Simulation summary

When a substitutional As impurity at the Bi site in Pt9In2Bi [P4/mmm] (site fraction 1/4) is calculated with DFT (PBEsol), the substitution energy E_sub is 0.13 eV.

When In5CN4 [I4/m] is calculated with vdW-DF-cx, the calculated band gap is 0.00 eV.

We ran TASK on a neutral vacant W site (4-fold site) in W4C3 [I4/mmm] (35-atom simulation cell) and found that its electronic density of states near the Fermi level (within about 0.4 eV) is 0.365 states/eV per atom.

We ran r2SCAN meta-GGA on a substitutional Al impurity at the Ge site (site 8 of 11) in Ge11Si5 [R3m] (doped with 3.03% aluminum) and found that its calculated maximum gap around the Fermi energy is 0.499 eV and its calculated occupied-unoccupied gap is 0.000 eV.

When a film with its surfaces parallel to the (110) planes of BaZn (thickness ~11 Å, La replacing the outermost Ba atoms) is calculated with DFT (PBEsol), the calculated band gap is 0.00 eV.

We ran WC on a (010)-oriented surface of Cs2TlSb [Imm2] (9.4 Å thick layer) and found that its E_vac − E_VBM is 1.86 eV.

We ran DFT-LDA on a (010)-oriented surface of Nb5Al [Cmmm] (20.4 Å thick layer) and found that its WF is 4.43 eV.

When Pb substituting for In (site 2 of 2) in In3GaAs2Sb2 [Pmm2] (1 in 12) is calculated with r2SCAN meta-GGA, the substitution energy E_sub is 1.17 eV.